DFT results

r2SCAN meta-GGA predicts that a free-standing [100] nanowire (d = 0.47 nm) of PtAl2 [Fm-3m] (6 atoms per unit cell, composition Al4Pt2) has a fractional coordination loss 1 − ⟨Z⟩/Z_bulk of the ideal cut (neighbors within 3.07 Å) of 50 % and a ratio of undercoordinated to total atoms N_uc/N_tot for the ideal bulk truncation of 100 %.